Calculated properties

formula; symmetry; functional; calculated electronic band gap [eV]
Li2Te7; P-3m1; HSE; 0.00